Simulation summary

[PBE] Cs2CoO3 [Cmcm]: formation energy = -1.25 eV/atom